{"compound": "4H-SiC", "system": "fluorine-titanium pair (F_C–Ti_Si), 4H polytype, charge 0, spin 1/2, on the hexagonal site of Si and the quasi-cubic site of C, about Cs symmetry, nucleus: Si with 3 C at 1.86 to 1.93 Å, 2.88 Å from the atom with the most spin, mean of 2 alike", "method": "PBEsol on HSE06 geometries", "remark": "the isotropic part lacks core polarization", "isotropic part of the ²⁹Si hyperfine tensor [MHz]": -83.6, "²⁹Si dipolar hyperfine coupling T (A∥ = a_iso + 2T) [MHz]": -12.5}
{"compound": "diamond cubic Si", "space_group": "Fd-3m", "system": "bismuth-sulfur pair (Bi_Si–S_Si), charge 0, spin 1/2, about Cs symmetry, nucleus: Si with 4 Si at 2.36 to 2.37 Å, 5.87 Å from the atom with the most spin, mean of 2 alike", "method": "HSE06", "remark": "probably depends on the cell's size; the isotropic part lacks core polarization", "isotropic part of the ²⁹Si hyperfine tensor [MHz]": -20.5, "²⁹Si dipolar hyperfine coupling T (A∥ = a_iso + 2T) [MHz]": -0.47}
{"compound": "beta-Si3N4", "system": "hafnium-vacancy pair (Hf_Si–V_N), charge -2, spin 1/2, on the N site with 3 Si at a mean 1.74 Å, about Cs symmetry, nucleus: Si with 3 N at 1.80 to 1.82 Å, 2.62 Å from the atom with the most spin, mean of 2 alike", "method": "DD-PBE0 on HSE06 geometries", "remark": "the isotropic part lacks core polarization", "isotropic part of the ²⁹Si hyperfine tensor [MHz]": 57.8, "²⁹Si dipolar hyperfine coupling T (A∥ = a_iso + 2T) [MHz]": -4.61}